formula & space group & system & theory & total energy per atom referenced to zero strain [meV/atom] & average in-plane stress (tensile positive) [GPa] \\
\hline
Sn$_4$PtIr & P4/mmm & +0.8% (001) biaxial strain & DFT-PBEsol & 1.487 & 1.420 \\